Calculated properties

According to r2SCAN, a Ga atom (neighbours O at 1.92, 1.97, 2.00, 2.02 and 2.06 Å; H at 1.72 Å; nearest metal Ga at 2.96 Å; 1.72 Å from the defect) at interstitial H (charge -1; as H on metal; nearest metals Ga at 1.7 Å, Zn at 1.8 Å, Ga at 2.5 Å, In at 2.9 Å and In at 3.2 Å) in a-InGaZnO$_4$ cooled at a rate of 3 × 10¹² K/s (remark: such values missed their lab check; a learned potential made the glass; usually not the lowest form at this charge) has a NQCC C_Q for Ga-71 of -7.1 MHz and a quadrupolar asymmetry parameter η$_Q$ of 0.46.